Simulation summary

With r2SCAN+rVV10, we obtain for LiYSeTe [P3m1, #156] (remark: doubtful: it includes the strain energy of another functional's geometry) a formation enthalpy of -1.74 eV per atom.